Simulation summary

* Sr2UO4 (space group Pbam): r2SCAN+U electrons per atom (filled shells, U 6d) 1.5, band centre from the valence band top (filled shells, U 6d) -4.93 eV, electrons per atom (filled shells, U 5f) 2.8, band centre from the valence band top (filled shells, U 5f) -1.32 eV, electrons per atom (filled shells, O 2p) 5.0, band centre from the valence band top (filled shells, O 2p) -4.19 eV